Simulation summary

formula; method; E_v(MoSe2) - E_v(ZnTe) [eV]; E_c(MoSe2) - E_c(ZnTe) [eV]
hexagonal MoSe2(0001)/zinc-blende ZnTe(110); r²SCAN+rVV10 with HSE06 band edges; 0.0553; -0.577